DFT results

Formula	Symmetry	System	Functional	Remark	Surface energy σ [J m-2]
Sc2RuZn4	P4/nmm	(100) surface, 6.7 Å film	HISS	doubtful: it includes the strain energy of another functional's geometry	1.5
Ir2InO6	P-31m, trigonal	(11-20)-oriented surface, 5.1-Å-thick slab	DFT (PBEsol)	doubtful: the reference from which the result counts may be unsound	1.4